Calculated properties

Crystal & Case & Functional & Integrated spin density summed over all Ga sites [electrons] & Integrated spin density summed over all Hg sites [electrons] & Integrated spin density summed over all N sites [electrons] \\
\hline
gallium nitride & Ga-site Hg (Hg_Ga), charge 0, spin 1/2, about Cs symmetry & PBEsol on HSE06 geometries & 0.01 & 0.07 & 0.92 \\